With GGA-PBEsol, we obtain for Cs₆Au₄BrCl [I4/mmm] a mean atomic volume of 36 Å³/atom.
Calculations on orthorhombic beryllium silicon nitride (-0.8% isotropic strain within the (001) plane) with G0W0+BSE yield a RI at 589 nm (incl. excitons) of 2.116.
With r²SCAN, we obtain for MoRhAl [I4mm] a formation energy per atom of -0.5 eV/atom.
With HSE, we obtain for Sc3PtGa2Al3 [P-62m] (remark: doubtful: it includes the strain energy of another functional's geometry) a formation energy per atom of -1.0 eV/atom.
With DFT-LDA, we obtain for ordered Sr₀.₅Ca₀.₅O [Pnma] (remark: doubtful) a harmonic mean of the directional hole effective masses of 1.270 m_e.
Calculations on Li₃AgSi₂O₆ [P2₁] with r²SCAN yield an average distance from the Si site to its 4 nearest neighbors of 1.635 angstrom.
With MACE-MPA-0 (machine-learned potential), we obtain for Ni₅Sn [Cmmm] a formation energy per atom of -0.1 eV/atom.
With HISS, we obtain for Cu₂Al₂SeS₃ [C2] a calculated VBM–CBM gap of 3.5 eV.
Calculations on La₂MnCoSi₆ [Amm2] with BLYP (remark: doubtful: it includes the strain energy of another functional's geometry) yield an excess enthalpy over a mechanical mixture of I4mm LaMnSi₃ and I4mm LaCoSi₃ of -3.229 meV/atom.
With SevenNet-0 (machine-learned potential), we obtain for PdSe2F [C2221] a mean atomic volume of 19 Å³/atom.
Calculations on CuBiZrS₄ [Imma] (under 1 GPa pressure) with optB88-vdW yield a calculated VBM–CBM gap of 0.2 eV.
With sX-LDA, we obtain for ordered TaSe₀.₇₅S₁.₂₅ [P3m1] (in the Pd₄Se₃S₅ lattice) a calculated VBM–CBM gap of 0.0 eV.
With GGA-PBEsol, we obtain for spinel hafnium(IV) nitride (remark: without LO-TO splitting) a maximum zone-center phonon frequency (no LO-TO splitting) of 805 cm^-1.
With GGA-PBEsol, we obtain for Ce3Tl3Se2STe3 [Cm] an average distance from the Ce site to its 6 nearest neighbors of 3.018 angstrom.
With B1WC, we obtain for In₂SbGaAlAs₅ [Cm] (under uniaxial strain of +1.5% in the [001] direction) a calculated VBM–CBM gap of 0.8 eV.
With WC, we obtain for NiAuIn₂ [P4/mmm] (under 10 GPa pressure) a DOS within ~0.2 eV of E_F of 0.285 states/eV per atom and a mean carrier speed at the Fermi energy of 9.903 10⁵ m/s.
Calculations on wurtzite zinc sulfide [P6₃mc] (under 6 GPa pressure) with GGA-PBEsol yield a calculated minimum direct energy gap of 2.449 eV. In the lab, ZnS (2H, P63mc) at ambient pressure shows a band gap of 3.91 eV (2 K, gap at Gamma).
With optB88-vdW, we obtain for W₃Te₄S₂ [P1] a harmonic mean of the directional hole effective masses of 1.166 m_e and an excess enthalpy over a mechanical mixture of R3m WS₂ and R3m WTe₂ of 13.53 meV/atom.
With r²SCAN, we obtain for Zr₄AsO₂S [P-6m2] a ρ of 6.767 g/cm^3, an average nearest-neighbor distance of 2.408 angstrom, a unit-cell parameter a of 3.470 angstrom, a c of 11.86 angstrom and an average distance from the O site to its 6 nearest neighbors of 2.313 angstrom.
Calculations on CdIrF6 [R-3] with SevenNet-l3i5 (machine-learned potential) yield a frequency of the lowest Γ-point optical mode (negative values denote imaginary frequencies) of 79.18 cm^-1.
Calculations on Ca₄CoCuAg₂N₂ [I4/mmm] with r²SCAN+rVV10 yield a total magnetic moment per atom of 0.1 μB/atom.
Calculations on Ga₂Te₂BrI [Cm] with HSE06+D3 yield a mean atomic volume of 36 Å³/atom.
With r²SCAN, we obtain for SnGe₂O₆ [Ima2] a formation energy per atom of -1.6 eV/atom.
With HSE, we obtain for MgRuO₄F [C2/m] a formation energy per atom of -1.5 eV/atom.
Calculations on Sr2ZnCd3Ge2Si2 [C2] with HSE yield a mean atomic volume of 23 Å³/atom.
With WC, we obtain for K₂BaMoWO₈ [R3m] a mean atomic volume of 17 Å³/atom.
With r²SCAN, we obtain for Mg₃Hf₂ZrO₉ [Cmmm] an effective mass of electrons of 0.35 m_e.
With PET-OMat-S+D3(BJ) (machine-learned potential), we obtain for ordered Ba₀.₅Ca₀.₅As [P-6m2] (under uniaxial strain of +1% in the [1-100] direction) (remark: without LO-TO splitting) a maximum zone-center phonon frequency (no LO-TO splitting) of 208 cm^-1.
Calculations on BaCaAg₂P₂ [P-3m1] with GGA-PBEsol yield an ω_max(Γ) of the simulation cell of 292.2 cm^-1.
Calculations on BaSr₂Mg [Fm-3m] with GGA-PBEsol yield a formation energy per atom of 0.0 eV/atom.
With SCAN, we obtain for BaAu2PbTe4 [I222] a mean atomic volume of 35 Å³/atom.
Calculations on Hf2TiMnAl3 [P6mm] (+2% uniaxial strain along [11-20]) with GGA-PBEsol yield a mean atomic volume of 17 Å³/atom.